Calculated properties

4H-SiC [P6₃mc], substitutional selenium on the carbon site (Se_C), in its lowest form at each charge / HSE06 hybrid DFT (remark: not checked against measurements) / relaxation volume (charge 0) 14.6 Å³ / slope of the formation energy with tensile biaxial strain in the (001) plane (charge 0) -408 meV/% / slope of the formation energy with tensile strain under uniaxial stress along [100] (charge 0, minimum over orientations) -175 meV/% / slope of the formation energy with tensile strain under uniaxial stress along [100] (charge 0, maximum over orientations) -134 meV/%